Simulation summary

- bare Ru(0001) versus amorphous Si3N4 with 4.3 NH2 and 4.3 NH per nm², initial uptake of bis(ethylcyclopentadienyl)ruthenium after the inhibitor diethyl disulfide (100 Pa; a layer with a one-molecule gap in each cell wherever it stays), precursor at 10 Pa: transition-state theory on optB88-vdW//r2SCAN+rVV10 (no better than guessing on published processes) (remark: r2SCAN+rVV10 missed its lab check on sticking probabilities; first steps on ideal surfaces, not a film's selectivity; one patch of a glass that a learned potential made; the slab has a lower form; this approach missed its lab check on selectivity; uptake on Ru(0001) is rough; uptake on Si3N4 is rough) orders of magnitude by which uptake on Ru(0001) is faster than on Si$_{3}$N$_{4}$ at 150 °C 20.4, orders of magnitude by which uptake on Ru(0001) is faster than on Si$_{3}$N$_{4}$ at 250 °C 17.5, orders of magnitude by which uptake on Ru(0001) is faster than on Si$_{3}$N$_{4}$ at 350 °C 15.5